## Pt$_{5}$PbP (P4/mmm, tetragonal)
BLYP results
calculated band gap: 0.00 eV

## Au$_{5}$GaSn$_{4}$ (P1, triclinic), substitutional In impurity at the Sn site (InSn) (site 2 of 4), 1 in 12
r²SCAN+SOC results
remark: doubtful: it includes the strain energy of another functional's geometry
substitution energy: -0.32 eV

## Cd3Hg3S2Te4 (Pm)
DFT (r2SCAN) results
lattice constant a: 7.774 Å
lattice constant b: 4.496 Å
lattice constant c: 11.02 Å

## Sr$_{4}$Zn$_{4}$BiAs$_{3}$F$_{4}$ (I4mm, tetragonal)
HISS results
remark: doubtful: it includes the strain energy of another functional's geometry
energy of mixing from SrZnBiF and SrZnAsF in the P4/nmm structure: 13.50 meV/atom